{"compound": "Cd2MgN2", "space_group": "I4/mmm", "method": "MACE-MPA-0 (machine-learned potential)", "VRH shear modulus G [GPa]": 22.60, "modulus of elasticity (Hill average) [GPa]": 62.85, "C11 [GPa]": 158.1, "C12 [GPa]": 76.68, "C13 [GPa]": 55.71, "C33 [GPa]": 167.7}
{"compound": "IrCuAl2", "space_group": "P63mc", "system": "+1.2% uniaxial strain along [1-100]", "method": "SevenNet-0 (machine-learned potential)", "E(ε) − E(0) [meV per atom]": 0.618, "σ_uniaxial (tensile > 0) [GPa]": 1.108}